First-principles data

compound, space group, theory, remark, result
Fe6Ge2Si, #189, DFT (r2SCAN), -, colour CIELAB (L*) 82; colour CIELAB (a*) 0.00; colour CIELAB (b*) 7; colour CIELAB (C*) 7
CaYb2O4, #62, DFT (r2SCAN), -, bulk modulus 120 GPa
SrCa(CO3)2, #26, DFT (r2SCAN), -, hole mass (along a) 2.0 m_e; hole mass (along b) 10 m_e; hole mass (along c) 18 m_e
AcCoC2, #38, DFT (r2SCAN), -, "electrons per atom (filled shells, Ac 6d) 2.0; band centre from the Fermi level (filled shells, Ac 6d) -3.96 eV; electrons per atom (filled shells, Ac 5f) 0.5; band centre from the Fermi level (filled shells, Ac 5f) -3.13 eV; electrons per atom (filled shells, Co 3d) 7.8; band centre from the Fermi level (filled shells, Co 3d) -1.58 eV"
Mg12In6Al, #148, DFT (r2SCAN), -, bulk modulus 40 GPa
K4Ru(NO2)6, R-3, DFT (r2SCAN), -, bulk over shear modulus 1.68; longitudinal sound speed 3.77 km/s; transverse sound speed 2.17 km/s; mean sound speed 2.41 km/s; Debye temperature 288 K; minimum lattice thermal conductivity 0.73 W/(m K)
BaCu2Sn2, I4/mmm, DFT (r2SCAN), -, mean Bader basin volume (Ba) 26.8 Å³; mean Bader basin volume (Cu) 18.1 Å³; mean Bader basin volume (Sn) 28.3 Å³
Sr6PbO8, Fm-3m, DFT (r2SCAN), -, distance to the next valence band 0.00 eV
MgMoTeO6, #18, r²SCAN+rVV10, -, hole density of states mass 11 m_e; effective density of valence states at 300 K 9.6e+20 per cm³; distance to the next valence band 0.00 eV
Eu3Au2, #148, DFT (r2SCAN), -, mean Bader basin volume (Eu) 25.3 Å³; mean Bader basin volume (Au) 36.4 Å³
Hf2Mn3Ga, #166, DFT (r2SCAN), "metallic, and in good metals electrons carry most of the heat", bulk over shear modulus 1.17; longitudinal sound speed 4.61 km/s; transverse sound speed 2.91 km/s; mean sound speed 3.21 km/s; Debye temperature 377 K; minimum lattice thermal conductivity 0.91 W/(m K)
Cu2MnSbO4, #164, r²SCAN+U, -, permittivity at 633 nm (ε1) 5.9; permittivity at 633 nm (ε2) 4.2
K3GeF7, #127, DFT (r2SCAN), -, hole mass (in the ab plane) 7.6 m_e; hole mass (along c) 17 m_e
BaPtSnSi2, #107, DFT (r2SCAN), -, states at the Fermi level per eV per atom of its element (Ba 5d) 0.20; states at the Fermi level per eV per atom of its element (Pt 5d) 0.22; states at the Fermi level per eV per atom of its element (Sn 5s) 0.024; states at the Fermi level per eV per atom of its element (Sn 5p) 0.36; states at the Fermi level per eV per atom of its element (Si 3p) 0.33
Au5Ga2Al2, #2, DFT (r2SCAN), -, states at the Fermi level per eV per atom of its element (Au 5d) 0.075; states at the Fermi level per eV per atom of its element (Ga 4s) 0.087; states at the Fermi level per eV per atom of its element (Ga 4p) 0.30; states at the Fermi level per eV per atom of its element (Al 3p) 0.23
La12SnGe4S28, #1, DFT (r2SCAN), -, mean Bader charge (La) 1.96 e; mean Bader charge (Sn) 1.63 e; mean Bader charge (Ge) 1.44 e; mean Bader charge (S) -1.10 e
C10H13NO3, P-1, r²SCAN+rVV10, -, mean Bader charge (C) 0.07 e; mean Bader charge (H) 0.25 e; mean Bader charge (O) -1.08 e; mean Bader charge (N) -0.74 e
Rb4AuO4, #87, DFT (r2SCAN), -, quadrupole coupling size (O) 7.84 MHz; highest NQR line (O) 2.30 MHz
Y5Zn2Sb, #140, DFT (r2SCAN), -, colour CIELAB (L*) 74; colour CIELAB (a*) 2; colour CIELAB (b*) 11; colour CIELAB (C*) 11
AgMgMnCl6, #163, r²SCAN+U, -, "electrons per atom (filled shells, Ag 4d) 9.7; band centre from the Fermi level (filled shells, Ag 4d) -2.45 eV; electrons per atom (filled shells, Mn 3d) 5.1; band centre from the Fermi level (filled shells, Mn 3d) -3.62 eV; electrons per atom (filled shells, Cl 3p) 5.6; band centre from the Fermi level (filled shells, Cl 3p) -2.60 eV"
CaIr2Ge2, #139, DFT (r2SCAN), -, reflectance (450 nm) 35 %; reflectance (550 nm) 44 %; reflectance (633 nm) 45 %; reflectance (650 nm) 47 %
C10H8CaO11Zn, P2/c, r²SCAN+rVV10, -, quadrupole coupling size (Zn) 3.27 MHz; highest NQR line (Zn) 0.930 MHz
CaYO(BO3), #62, DFT (r2SCAN), -, elastic constant (C11) 201 GPa; elastic constant (C12) 75.3 GPa; elastic constant (C13) 76.9 GPa; elastic constant (C22) 169 GPa; elastic constant (C23) 54.5 GPa; elastic constant (C33) 149 GPa
Cs2Ag2CdCl6, R-3m, hybrid DFT (HSE06), -, theoretical least direct gap 3.25 eV; theoretical band gap with spin-orbit coupling 3.18 eV